Within DFT (PBEsol), PdIn [Pm-3m] is found to have a bulk modulus B of 137 GPa.